{"compound": "monoclinic HfO2", "space_group": "P21/c", "system": "Nb on Hf's site next to a vacancy of O, charge -2, spin 1/2, on the O site with 4 Hf at a mean 2.20 Å, about C1 symmetry", "method": "PBEsol on HSE06 geometries", "net spin on all the Hf atoms [electrons]": 0.11, "net spin on all the Nb atoms [electrons]": 0.65, "net spin on all the O atoms [electrons]": 0.24}